Calculated properties

compound, symmetry, functional, net magnetic moment [μB per atom]
magnesium platinum germanide Mg5Pt11Ge2, P4/mmm, r²SCAN, 0.00